Formula  Theory  Remark  Adatom adsorption energy, E_ads = E(slab+atom) − E(slab) − E(atom) [eV]
single copper adatom on copper (100) with ruthenium on a quarter of the top-layer lattice sites  r2SCAN+rVV10  this method missed its lab check on metal adatoms; the slab's magnetism may be an artefact; the added element's arrangement is assumed  -3.611